Simulation summary

4-atom In cluster on TiN(111) terminated by a complete O layer at the positions of the next N layer, unreacted with the surface by r2SCAN+rVV10 (remark: this method missed its lab check; an idealized termination) => energy of the heaped or upright form less the flat-lying form 0.83 eV
4-atom rhodium nucleus on α-cristobalite SiO$_{2}$(101) bearing 4.9 single (non-geminal) silanols per nm², unreacted with the surface by HSE06+D3(BJ)//r2SCAN+rVV10 (remark: the same calculation in r2SCAN+rVV10 missed its lab check; may include a change of the surface itself; rests on an intact structure that is metastable against reacting with the surface) => energy of the heaped or upright form less the flat-lying form -0.64 eV